DFT results

Task: estimate the optB88-vdW result for the LaTaN₂O (010) surface [Pmc2₁] (t_film = 11.3 Å) (remark: doubtful: it includes the strain energy of another functional's geometry).
Answer: surface energy γ 1.89 J m-2

Q: What does DFT (PBEsol) give for La2Ag2O5 [C2/m]?
A: The unit-cell parameter a is 13.07 Å, the lattice constant b is 4.218 Å, the lattice constant c is 5.165 Å, the theoretical density is 7.142 g/cc, the avg. NN distance r_NN is 2.140 Å and the lattice angle β of the conventional cell is 110.5 °.

Task: estimate the rev-vdW-DF2 result for the neutral barium vacancy (V_Ba) (14-fold site) in Ba₆Ag₅Ga [C2/m] (24 atoms per supercell, pure elements as reference) (remark: doubtful: it includes the strain energy of another functional's geometry).
Answer: ΔE_f 1.01 eV

Q: What does HSEsol give for a sheet of ZrSe2Br2 [P-1] (2 layers)?
A: The ionization potential (IP) is 6.39 eV.

Q: What does r2SCAN meta-GGA give for the (110) surface of MgScCuZn [F-43m] (9.0 Å film)?
A: The surface energy γ is 1.30 J m-2.

Task: estimate the r2SCAN meta-GGA result for neutral hydrogen at an interstitial site (Hᵢ) in SrYGa [P4/nmm] (simulation box of 24 atoms) (remark: doubtful: the cells may differ in a second way, such as a distortion that only some of them made, so their differences needn't come from the stated change).
Answer: largest atomic shift in the host crystal 0.396 Å

Q: What does TM give for GaAl₄InP₃Sb₃ [Pm] (remark: doubtful: the cell isn't fully relaxed)?
A: The electron effective mass is 0.41 m_0.

Task: estimate the HSE06 hybrid DFT result for the (0001) surface of CuZnAs [P-3m1] (21.6 Å film) (remark: doubtful: it includes the strain energy of another functional's geometry).
Answer: surface energy γ 0.65 J m-2

Task: estimate the r2SCAN meta-GGA result for Sc3RhGaAl2Ge2 [Amm2].
Answer: mean density of states in a window of roughly ±0.4 eV centred on E_F 0.324 states/eV per atom, Hill-averaged shear modulus G_H 80.03 GPa, Hill Young's modulus E_H 194.1 GPa, Poisson's ratio (Voigt–Reuss–Hill average) 0.213, polycrystalline longitudinal sound velocity 6.366 km s⁻¹ and S-wave velocity of the polycrystalline material 3.846 km s⁻¹

Q: What does PET-OMat-S (machine-learned potential) give for Ba4SnS5 [I4/m]?
A: The Hill-averaged shear modulus G_H is 24.32 GPa, the Hill Young's modulus E_H is 61.15 GPa, the single-crystal elastic constant C11 is 86.77 GPa, the single-crystal elastic constant C12 is 23.53 GPa, the single-crystal elastic constant C13 is 15.82 GPa and the single-crystal elastic constant C33 is 94.14 GPa.

Task: estimate the r2SCAN+rVV10 result for the neutral oxygen vacancy (V_O) (site 1 of 4) in NbWTi₂O₈ [Cmm2] (24 atoms per supercell, pure elements as reference).
Answer: ΔE_f 6.12 eV

Task: estimate the DFT (PBEsol) result for the BaPdSn₃ (100) surface [I4mm] (t_film = 4.9 Å).
Answer: surface energy γ 0.73 J m-2

Q: What does r2SCAN meta-GGA give for the LiCaCoH₆ (110) surface [F4̄3m] (t_film = 4.7 Å)?
A: The CBM depth below vacuum is 2.14 eV.

Q: What does HSE06 hybrid DFT give for Ca₄MgCdP₂As₂ [Cm] (remark: doubtful: it includes the strain energy of another functional's geometry)?
A: The formation energy per atom is -1.10 eV per atom.

Q: What does r2SCAN+D4 give for a tellurium substitutional on bromine (Te_Br) (site 2 of 2) in Cs₄HClBr₂ [P2/m] (1/8 substitution)?
A: The net spin magnetisation per cell is 1 μB and the largest local spin magnetic moment μ_spin is 0.770 μB.

Task: estimate the PET-OMat-S (machine-learned potential) result for a bismuth substitutional on antimony (Bi_Sb) (site 3 of 5) in In₂Ga₄AsSb₅ [P3m1] (1/15 substitution).
Answer: ΔE_sub 0.45 eV

Q: What does DFT-LDA give for Cl substituting for S (site 4 of 6) in Sn2S3Se [P3m1] (1 in 18) (remark: doubtful: it includes the strain energy of another functional's geometry)?
A: The ΔE_sub is -0.44 eV.

Q: What does r2SCAN meta-GGA give for the PdAu₆In₂ (010) surface [C2/m] (t_film = 8.2 Å)?
A: The surface energy γ is 1.03 J m-2.

Q: What does DFT (PBEsol) give for the MgB (112̄0) surface [R3̄m] (t_film = 6.2 Å)?
A: The surface energy γ is 1.69 J m-2.

Q: What does DFT (PBEsol) give for a silver substitutional on palladium (Ag_Pd) (site 3 of 3) in Pd₅In₆ [C2/m] (1/15 substitution) (remark: doubtful)?
A: The ΔE_sub is 1.03 eV.

Q: What does HSE06 hybrid DFT give for the neutral indium vacancy (V_In) (5-fold site) in Ba₄SrIn₆ [P6̄m2] (simulation box of 33 atoms)?
A: The mean density of states in a window of roughly ±0.4 eV centred on E_F is 0.506 states/eV per atom.

Q: What does DFT (PBEsol) give for a rhenium substitutional on manganese (Re_Mn) (next to 6 Mn and 6 Ni) in Mn₂Fe₂Ni₃ [R3m] (x_Re = 12.5%) (remark: doubtful)?
A: The mean density of states in a window of roughly ±0.4 eV centred on E_F is 1.389 states/eV per atom, the spin polarization near the Fermi level is -3.82 %, the net spin magnetisation per cell is 16.56 μB and the largest local spin magnetic moment μ_spin is 2.104 μB.

Q: What does SevenNet-0 (machine-learned potential) give for Li₅CuO₄ [C2/m]?
A: The bulk modulus is 65 GPa.

Q: What does BLYP+D3 give for MgCd2Te3 [P3m1]?
A: The computed max. energy gap near E_F is 1.061 eV and the computed highest occupied to lowest unoccupied eigenvalue gap is 1.061 eV.